ordered Hf0.5Zr0.5O2 in Pc, Al–vacancy defect pair (AlHf–VO), polar orthorhombic phase, Hf and Zr in alternate (001) planes, charge 0, spin 1/2, on the O site with 2 Hf and 2 Zr at a mean 2.19 Å, about C1 symmetry, nucleus: Zr with 6 O at 2.04 to 2.28 Å, 3.45 Å from the atom with the most spin / DD-PBE0 on HSE06 geometries (remark: hardly checked against measurements for such a metal; much of the isotropic part may be the PAW potential's error; the isotropic part is numerically unsure by about 3 MHz; the orbital term is left out, and may be large; the isotropic part lacks core polarization) / isotropic hyperfine parameter a for zirconium-91: -4.56 MHz
monoclinic ZrO2 in P2_1/c, C–H defect pair (C_O–H_i), charge 0, spin 1/2, on the O site with 3 Zr at a mean 2.09 Å, about C1 symmetry, nucleus: Zr with 6 O at 2.10 to 2.24 Å, 1 C at 2.21 Å and 1 H at 2.25 Å, 2.21 Å from the atom with the most spin / hybrid DFT (HSE06) (remark: this charge is never the stable one; the isotropic part is numerically unsure by about 3 MHz; the isotropic part lacks core polarization) / isotropic hyperfine parameter a for zirconium-91: -22.0 MHz